GeBiSb3Te7 (space group P3m1), +0.75% biaxial strain in the (0001) plane | r2SCAN+rVV10 | volume per atom 32.4 Å3/atom
hexagonal Co3 Mn9 Ta4 (space group P-6m2) | GGA-PBE | maximum spin magnetic moment on a single atom 2.100 μB